Calculated properties

## ZrO₂:In (Pca2₁, 6.25% cation-site substitution, 1.56% of O sites vacant for charge balance), single-domain (111) epitaxial film at -2% in-plane biaxial strain, single Zr₃₀In₂O₆₃ SQS, 1 ∥ long axis, 3 ∥ polarization defined relative to the fluorite phase
GGA-PBEsol results
remark: not checked against measurements
33 component of the piezoelectric stress tensor e: -1.80 C/m²
31 component of the piezoelectric stress tensor e: -1.03 C/m²
32 component of the piezoelectric stress tensor e: -1.70 C/m²
15 component of the piezoelectric stress tensor e: -0.06 C/m²
24 component of the piezoelectric stress tensor e: 0.80 C/m²

## w-GaN:Sc with Sc at 45.8% of cation sites, zero stress, one Ga₂₆Sc₂₂N₄₈ special quasirandom structure (SQS), single-domain
r²SCAN+rVV10 results
remark: not checked against measurements
33 component of the piezoelectric stress tensor e: 2.24 C/m²
31 component of the piezoelectric stress tensor e: -0.59 C/m²
15 component of the piezoelectric stress tensor e: -0.22 C/m²
effective piezoelectric stress coefficient e31,f of a clamped film: -2.20 C/m²

## wurtzite AlN with substitutional Ca on 12.5% of cations, charge-compensated by N vacancies on 4.17% of the N sublattice, zero stress, one Al₄₂Ca₆N₄₆ special quasirandom structure (SQS), single-domain
r2SCAN meta-GGA results
remark: not checked against measurements
33 component of the piezoelectric stress tensor e: 1.66 C/m²
31 component of the piezoelectric stress tensor e: -0.61 C/m²
15 component of the piezoelectric stress tensor e: -0.40 C/m²
effective piezoelectric stress coefficient e31,f of a clamped film: -1.21 C/m²

## wurtzite GaN with Ca on 25% of the cation sites and Sn on 25% of the cation sites, stress-free, one quasi-random Ga24Ca12Sn12N48 cell, single domain
r²SCAN+rVV10 results
remark: not checked against measurements; the gap is narrow, which makes responses unsure
33 component of the piezoelectric stress tensor e: 1.27 C/m²
31 component of the piezoelectric stress tensor e: -0.53 C/m²
15 component of the piezoelectric stress tensor e: -0.35 C/m²
effective piezoelectric stress coefficient e31,f of a clamped film: -1.11 C/m²